DFT results

Cu2MgSnTe4 (I-42m), temperature: 300, bands: hse06, doping: 19 by Boltzmann transport at a constant relaxation time (r2SCAN's bands fitted to HSE06's, with spin-orbit coupling) => thermopower at room temperature for 10¹⁹ cm⁻³ hole doping within the constant scattering time approximation 258 μV K⁻¹, hole conductivity effective mass at room temperature and a carrier concentration of 10¹⁹ cm⁻³ 0.48 mₑ, N$_{v}$*K* (p-type, 10¹⁹ cm⁻³, 300 K) 1.8, maximum p-type power factor at room temperature (τ = 10 fs) 5.4 μW/(cm K²), doping-optimized p-type power factor along the most favorable axis at room temperature for a 10 fs scattering time 5.7 μW/(cm K²), thermoelectric power factor (PF) anisotropy ratio, best/worst axis, with hole doping optimised for the best axis (T = 300 K) 1.1
copper zinc silicon sulfide (Pmn2$_{1}$), temperature: 300, bands: hse06, doping: 19 by Boltzmann transport at a constant relaxation time (r2SCAN's bands fitted to HSE06's, with spin-orbit coupling) => thermopower at room temperature for 10¹⁹ cm⁻³ hole doping within the constant scattering time approximation 314 μV K⁻¹, hole conductivity effective mass at room temperature and a carrier concentration of 10¹⁹ cm⁻³ 0.97 mₑ, N$_{v}$*K* (p-type, 10¹⁹ cm⁻³, 300 K) 1.3, maximum p-type power factor at room temperature (τ = 10 fs) 5.3 μW/(cm K²), doping-optimized p-type power factor along the most favorable axis at room temperature for a 10 fs scattering time 9.5 μW/(cm K²), thermoelectric power factor (PF) anisotropy ratio, best/worst axis, with hole doping optimised for the best axis (T = 300 K) 4.2